DFT results

We ran MACE-MPA-0 (machine-learned potential) on PbSiGe2 (P-4m2) (on the lattice of SnSiGe2) and found that its C44 is 24.37 GPa, its Voigt-Reuss-Hill Poisson ratio ν_VRH is 0.372, its longitudinal acoustic velocity (polycrystalline average) is 3.738 km s⁻¹, its aggregate shear-wave velocity VS is 1.690 km s⁻¹ and its Debye characteristic temperature from elastic data is 194.0 K. When NbP (No. 109) (biaxial ε∥ = -3%, (110) plane) is calculated with PET-OMat-S (machine-learned potential), the average volume per atom is 15 Å^3/atom. When ZrTi3Si8 (No. 21) (-1% strain applied along the [100] axis) is calculated with GGA-PBEsol, the D(E) averaged from about 0.4 eV below to about 0.4 eV above EF is 0.342 states/eV per atom, the strain energy is 1.693 meV/atom and the σ_uniaxial (tensile > 0) is -3.362 GPa. When InRuSn4 (No. 140) is calculated with SevenNet-l3i5 (machine-learned potential), the arithmetic mean of the Voigt and Reuss shear moduli is 12.82 GPa, the E_VRH is 35.68 GPa, the C11 is 72.04 GPa, the C12 is 42.89 GPa, the C13 is 47.81 GPa and the C33 is 76.30 GPa. When Ba3HfSn2O9 (No. 65) is calculated with GGA-PBEsol, the average volume per atom is 14 Å^3/atom. We ran GGA-PBEsol on Pb3Hg2Te5 (No. 12) and found that its minimum first-shell coordination distance d_min of Pb is 3.167 Å and its distance from Pb to its farthest first-shell neighbor is 3.190 Å. We ran GGA-PBE on HfZrGe2 (No. 123) (remark: without LO-TO splitting) and found that its maximum zone-center phonon frequency (no LO-TO splitting) is 243 cm^-1. We ran PET-MAD-S 1.6 (machine-learned potential) on SnSi2O6 (No. 5) (+3% strain applied along the [100] axis) and found that its average volume per atom is 14 Å^3/atom. We ran GGA-PBEsol on Ga3PNSb (No. 8) and found that its ρ is 5.494 g/cm3, its average nearest-neighbor distance is 2.151 Å, its lattice parameter along the a axis is 12.56 Å, its length of lattice vector b is 3.726 Å, its c lattice constant is 5.361 Å and its conventional unit-cell parameter β is 115.1 deg. When Ti2Mo3Ni (No. 156) is calculated with PET-OMAD-S (machine-learned potential), the average volume per atom is 15 Å^3/atom. When ScInGa2S6 (R3) is calculated with WC, the effective mass of electrons is 0.39 m_0. We ran r²SCAN on TaNbCN (No. 174) (biaxial ε∥ = +1.5%, (11-20) plane) and found that its calculated band gap is 0.0 eV.